Task: estimate the DFT-PBE result for Nb3Co3Ge2Si (P-62m) (-1% biaxial strain in the (10-10) plane).
Answer: density of states within about 0.2 eV of the Fermi level 0.699 states/eV per atom, spin polarisation near the Fermi level 7.23 % and largest spin moment on one atom 0.500 μB

Q: What does AM05 give for NbMoNi4Al2 (P4/mmm, No. 123) ([001], [100] shear strain component = +4.5%)?
A: The density of states within about 0.2 eV of the Fermi level is 0.637 states/eV per atom, the energy relative to the unstrained cell is 9.135 meV/atom and the shear stress is 5.037 GPa.

Q: What does DFT-r2SCAN give for CoNi2Cu2 (R3m, No. 160) (biaxial ε_∥ = +1.5%, (0001) plane)?
A: The density of states within about 0.2 eV of the Fermi level is 0.820 states/eV per atom, the spin polarisation near the Fermi level is -60.71 %, the largest spin moment on one atom is 2.004 μB, the energy relative to the unstrained cell is 6.224 meV/atom and the mean in-plane stress, positive in tension is 5.840 GPa.

Q: What does r2SCAN+rVV10 give for AuNiSn2 (P-3m1, No. 164)?
A: The density of states within about 0.2 eV of the Fermi level is 0.442 states/eV per atom and the mean Fermi velocity is 7.575 10⁵ m/s.